Within optB88-vdW//rev-vdW-DF2, Mo$_3$Al$_8$ (#12) is found to have an E$_{form}$ of -0.33 eV atom⁻¹.